La$_{2}$NSeF (No. 156)
functional: DFT-r2SCAN
net spin moment: 0.00 μB per atom

K$_{2}$S$_{2}$ (No. 71)
functional: the Bethe-Salpeter equation (on r2SCAN's bands)
S$_{1}$ exciton binding energy (BSE): 1.803 eV
splitting between the lowest singlet and the lowest bright exciton: 1300 meV
energy difference ΔE between the first non-dark singlet state and the lowest singlet state: 0.000 meV
total oscillator strength per unit volume of the lowest-energy bright exciton: 0.14 per nm³
polarization-maximized oscillator strength of the lowest bright excitonic transition: 0.4 per nm³
singlet–triplet exchange splitting of the lowest exciton: 664.4 meV

InZrS$_{2}$ (No. 166)
functional: DFT-r2SCAN
second-highest principal plasma energy divided by the highest: 1
average interband ε$_{2}$ from 800 to 2500 nm: 8.5
mean absorption cross section per unit volume of a small sphere in water at wavelengths from 700 to 1350 nm: 16.3 μm² per μm³
mean absorption cross section per unit volume of a small sphere in water at wavelengths from 400 to 700 nm: 12.4 μm² per μm³

KLiBeF$_{4}$ (No. 82)
functional: r2SCAN+rVV10
atomic volume: 14.6 Å³ per atom